Simulation summary

According to rev-vdW-DF2, CoCuTe3 (C2/m) (+1% biaxial strain in the (001) plane) has a d_max from Co to its first coordination shell of 2.594 Å and a lattice strain Δd/d_0 of the (001) planes of -1.237 %.